Simulation summary

Task: estimate the transition-state theory on ωB97M-V//r2SCAN+rVV10 result for the reaction O-H* + GaCl3 → O-GaCl2* + HCl on amorphous HfO2 with 6.7 OH per 100 Å² of surface (lateral cell area 1.19 nm², under 10 Pa of gas) (remark: r2SCAN+rVV10 missed its lab check on sticking probabilities; a by-product's leaving isn't counted; a lower path may exist; an upper limit; includes a surface proton's move; one patch of a glass that a learned potential made; the adsorbed product is no minimum; the products lie above the transition state; the saddle covers only an earlier part of the step; with estimated vibrations).
Answer: base-10 logarithm of the per-site net rate in s⁻¹ at 150 °C, assuming no competing reactions -1.8, base-10 logarithm of the per-site net rate in s⁻¹ at 250 °C, assuming no competing reactions 0.9, base-10 logarithm of the per-site net rate in s⁻¹ at 350 °C, assuming no competing reactions 2.7 and base-10 logarithm of the per-site net rate in s⁻¹ at 450 °C, assuming no competing reactions 3.8